First-principles data

aqueous oxidation of the Si-Ge bond of Si(GeH3)(OH)2-GeH3 (a cluster model of SiGe) by peracetic acid with HF, 3 further explicit waters, etchant at 1 mol/L, its parts already together, multistep oxidation by r²SCAN-D4/SMD//B3LYP-D4 (remark: this method missed its lab check) -> Gibbs free energy of the reactant complex relative to the separated reactants at 25 °C 5.9 kJ mol⁻¹, G(TS1) − G(separated reactants) for Si–O bond formation with H transfer at 25 °C 58.3 kJ mol⁻¹, Gibbs free energy of the intermediate (adduct) relative to the separated reactants at 25 °C 41.2 kJ mol⁻¹, relative free energy ΔG of transition state 2 (Ge–O formation with rupture of Si–Ge and O–O) at 25 °C with the separated reactants taken as zero 46.3 kJ mol⁻¹, Gibbs energy ΔG of the post-reactive complex relative to the reactants at infinite separation (25 °C) -461.7 kJ mol⁻¹
clean Ru(0001) surface, Cl atom (in Cl2Si; bonded to Si) of reacted Si2Cl6 (split into ClSi (on Ru), 3 × Cl (on Ru) and Cl2Si (on Ru)), coverage 0.99 per nm² by RPBE ΔSCF on r²SCAN+rVV10 geometries (remark: its lab check passed, but had no case like this; other products may be lower) -> binding energy of the Cl 2p3/2 photoemission line (zero at the Fermi level, calibrated using one measured line) 199.05 eV